First-principles data

[HSE] Ti2Ta4Nb (space group P-1, #2): density of states within about 0.2 eV of the Fermi energy = 1.010 states/eV per atom
[r²SCAN] BaFeP (space group P4/nmm), (100) surface, 17.1 Å film: density of states within about 0.2 eV of the Fermi energy = 0.786 states/eV per atom
[SCAN+rVV10] W8Mo (space group I4/mmm), (110) surface, 20.0 Å film: density of states within about 0.2 eV of the Fermi energy = 0.538 states/eV per atom
[HISS] MgNb2Rh3 (space group P4/mmm, #123): density of states within about 0.2 eV of the Fermi energy = 0.669 states/eV per atom
[SOGGA] Mo3RuCo2Si3 (space group P3m1, #156): density of states within about 0.2 eV of the Fermi energy = 0.662 states/eV per atom
[HSE] TiPdIn(10-10) surface (space group P63/mmc, #194), 8.0 Å thick film (remark: doubtful): density of states within about 0.2 eV of the Fermi energy = 0.766 states/eV per atom
[r²SCAN] Ni2Al5(0 0 1) surface (space group C2/c, #15), 16.5 Å thick film: density of states within about 0.2 eV of the Fermi energy = 0.354 states/eV per atom
[GGA-PBEsol] CoCu2Al(11-20) surface (space group R3m, #160), 6.5 Å thick film: density of states within about 0.2 eV of the Fermi energy = 0.687 states/eV per atom, spin polarisation in the vicinity of the Fermi level = -40.71 %, maximum site-projected spin moment = 1.536 μ_B
[r²SCAN] Mg2PdAl (space group P63/mmc, #194): density of states within about 0.2 eV of the Fermi energy = 0.303 states/eV per atom
[HSE] BaSr2Ga2Si2 (space group Immm, #71): density of states within about 0.2 eV of the Fermi energy = 0.240 states/eV per atom
[HISS] IrPtGe2 (space group P21/m), (010) surface, 7.4 Å film: density of states within about 0.2 eV of the Fermi energy = 0.344 states/eV per atom
[GGA-PBEsol] Ti2Rh3Cu, slab cut parallel to the (10-10) plane, parent-cubic {211} orientation, with a thickness of about 7 Å: density of states within about 0.2 eV of the Fermi energy = 0.786 states/eV per atom
[HISS] MgLaPd2Al(1 0 0) surface (space group P4/nmm, #129), 12.8 Å thick film: density of states within about 0.2 eV of the Fermi energy = 0.517 states/eV per atom
[GGA-PBEsol] RuZnO4(0 0 1) surface (space group P2/c, #13), 10.0 Å thick film: density of states within about 0.2 eV of the Fermi energy = 0.632 states/eV per atom
[r²SCAN] Ba2PtAuAl4, (010) film, about 8 Å thick (on the ordered crystal's own axes): density of states within about 0.2 eV of the Fermi energy = 0.470 states/eV per atom
[r²SCAN] TiTa(1 0 1) surface (space group P4/mmm, #123), 10.3 Å thick film: density of states within about 0.2 eV of the Fermi energy = 1.481 states/eV per atom
[r²SCAN] Bi2Te3-type In2Te3 (space group R-3m), sheet, 2 layers: density of states within about 0.2 eV of the Fermi energy = 0.315 states/eV per atom
[optB88-vdW] ordered Hf0.25Zr0.5Ti0.25N(11-20) surface (space group P-6m2, #187), 7.7 Å thick film: density of states within about 0.2 eV of the Fermi energy = 0.494 states/eV per atom
[rVV10] Fe3Si(0001) surface (space group P63/mmc, #194), 6.1 Å thick film: density of states within about 0.2 eV of the Fermi energy = 1.050 states/eV per atom, spin polarisation in the vicinity of the Fermi level = -16.55 %, maximum site-projected spin moment = 2.076 μ_B, MAE (positive for easy axis) = 0.149 meV per atom, MAE per unit area of the film (positive for easy axis) = 1.320 mJ/m², M_orb for the most magnetic atomic species = 0.054 μ_B
[GGA-PBEsol] TaZn3(0001) surface (space group P63/mmc, #194), 15.5 Å thick film: density of states within about 0.2 eV of the Fermi energy = 0.574 states/eV per atom
[rVV10] TaSe2 (space group R-3m, #166): density of states within about 0.2 eV of the Fermi energy = 0.579 states/eV per atom, ⟨v_F⟩ = 4.681 10⁵ m/s
[r²SCAN] Cs2TcBr6, (110) film, about 11 Å thick (on the ordered crystal's own axes), with I for the outermost Br: density of states within about 0.2 eV of the Fermi energy = 1.495 states/eV per atom
[HSE] Mg3Sc4Cu(1 1 0) surface (space group P4/mmm, #123), 6.9 Å thick film: density of states within about 0.2 eV of the Fermi energy = 0.858 states/eV per atom
[HSE] SrMgAg, slab cut parallel to the (100) plane, around 8 Å in thickness, indices relative to the ordered structure's axes, outermost Ag exchanged for Pt (remark: doubtful): density of states within about 0.2 eV of the Fermi energy = 0.443 states/eV per atom
[GGA-PBEsol] GeSiC (space group Cm, #8): density of states within about 0.2 eV of the Fermi energy = 0.172 states/eV per atom
[r²SCAN] TaNb2W2Mo (space group Amm2, #38): density of states within about 0.2 eV of the Fermi energy = 0.626 states/eV per atom
[r²SCAN] AgCu5 (space group Cmmm), (010) surface, 5.5 Å film: density of states within about 0.2 eV of the Fermi energy = 0.342 states/eV per atom
[DFT-LDA] FeNi5 (space group P4/mmm), (110) surface, 6.9 Å film: density of states within about 0.2 eV of the Fermi energy = 1.448 states/eV per atom, spin polarisation in the vicinity of the Fermi level = -78.63 %, maximum site-projected spin moment = 3.004 μ_B
[r²SCAN+rVV10] CoNi2InSb(11-20) surface (space group P-6m2, #187), 8.2 Å thick film: density of states within about 0.2 eV of the Fermi energy = 0.632 states/eV per atom, spin polarisation in the vicinity of the Fermi level = -17.58 %, maximum site-projected spin moment = 1.576 μ_B
[rev-vdW-DF2] HfWO4 (space group Cmmm, #65): density of states within about 0.2 eV of the Fermi energy = 0.755 states/eV per atom
[HISS] PtZn3, slab cut parallel to the (100) plane, ~8 Å thick (remark: doubtful): density of states within about 0.2 eV of the Fermi energy = 0.191 states/eV per atom
[optPBE-vdW] Nb3V5 (space group Cmmm, #65): density of states within about 0.2 eV of the Fermi energy = 1.404 states/eV per atom